compound & space group & system & theory & remark & formation energy [eV/atom] & observed \\
\hline
orthorhombic perovskite yttrium indate & - & - & vdW-DF-cx & doubtful: it includes the strain energy of another functional's geometry & -2.72 & - \\
Zn₂Cd₄S₅Se & P1, triclinic & - & AM05 & - & -0.63 & - \\
Ti₅Ta & P6̄2m, hexagonal & - & DFT (r2SCAN) & doubtful: it includes the strain energy of another functional's geometry & 0.07 & - \\
HfTaSSe3 & Pm & - & DFT (r2SCAN) & doubtful: it includes the strain energy of another functional's geometry & -1.27 & - \\
TiNbCoSi2 & C2/m & - & DFT (PBEsol) & - & -0.82 & - \\
LiAg₃Cl₄ & I4̄2m, tetragonal & - & DFT (r2SCAN) & - & -0.96 & - \\
V₅FeC₂ & Pmn2₁, orthorhombic & - & SevenNet-0 (machine-learned potential) & - & -0.38 & - \\
ordered InP₀.₅Sb₀.₅ & I4̄2d, tetragonal & - & DFT (r2SCAN) & - & -0.28 & - \\
NdCo₂B₂ & I4/mmm, tetragonal & - & PET-OMat-S (machine-learned potential) & - & -0.49 & - \\
Na₂HOBr & P2₁/m, monoclinic & - & DFT (r2SCAN) & - & -1.62 & - \\
Sn₂Pb₃HgSe₆ & C2/m, monoclinic & - & hybrid DFT (HSE06) & doubtful: it includes the strain energy of another functional's geometry & -0.44 & - \\
Ca₂NbN₃ & Cmc2₁, orthorhombic & - & DFT (r2SCAN) & - & -1.41 & - \\
Hf2CN & P4/nmm & - & MS1 & doubtful: it includes the strain energy of another functional's geometry & -1.41 & - \\
W₂MoS₄Te₂ & Cm, monoclinic & - & r²SCAN+D3(BJ) & - & -0.69 & - \\
Zn₄SeSTe₂ & I4̄, tetragonal & - & WC & doubtful: it includes the strain energy of another functional's geometry & -0.54 & - \\
YInV₂O₈ & I4̄m2, tetragonal & - & hybrid DFT (HSE06) & - & -2.59 & - \\
Ag₄ZnCdAl₂Te₈ & C2, monoclinic & - & hybrid DFT (HSE06) & doubtful: it includes the strain energy of another functional's geometry & -0.36 & - \\
Li₂EuGeS₄ & I4̄2m, tetragonal & - & PET-OMat-S (machine-learned potential) & - & -1.24 & - \\
FeMn₅Pt₄ & Amm2, orthorhombic & - & DFT (r2SCAN) & doubtful & -0.30 & - \\
CaGa₂Sn & Pnma, orthorhombic & - & DFT (PBEsol) & - & -0.39 & - \\
Ca₄MgAg & P4/mmm, tetragonal & - & r²SCAN+D3(BJ) & - & -0.11 & - \\
TiRh3In2 & Cmmm & - & TM & doubtful: it includes the strain energy of another functional's geometry & -0.65 & - \\
Ca₂Pb₂TeS₃ & I4/mmm, tetragonal & - & hybrid DFT (HSE06) & - & -1.28 & - \\
rock-salt silver monochloride & - & - & DFT (r2SCAN) & - & -0.62 & formation enthalpy = -127.1 kJ/mol (298 K) \\
Pd8Ag5Au & C2/m & - & PET-OMAD-S (machine-learned potential) & - & -0.02 & - \\
TiGa₂F₈ & C2/m, monoclinic & - & DFT-LDA & doubtful: it includes the strain energy of another functional's geometry & -3.07 & - \\
Mg₂La₃Pt₂AuIn & Amm2, orthorhombic & - & r²SCAN+SOC & doubtful: it includes the strain energy of another functional's geometry & -0.93 & - \\
TaMoRhCo & Fmmm & - & hybrid DFT (HSE06) & - & -0.04 & - \\
ZrPt₂Se₄Te₂ & Cm, monoclinic & nanosheet, 1L & r²SCAN+D3(BJ) & - & -0.61 & - \\
Sr₂LaTaO₆ & C2/m, monoclinic & - & SCAN & doubtful: it includes the strain energy of another functional's geometry & -3.42 & - \\
9R-barium metagermanate & - & - & SCAN+rVV10 & - & -2.54 & - \\
La₄PtSeTe₂ & Imma, orthorhombic & - & PET-MAD-S 1.6 (machine-learned potential) & - & -1.81 & - \\